First-principles data

## the gas-phase dissociative ionization e⁻ + GaH3(OMe2) → GaH3 + Me2O⁺ + 2 e⁻
PBE0-D3(BJ)//ωB97X-D3(BJ) results
remark: not checked against measurements
0 K thermochemical threshold energy: 10.19 eV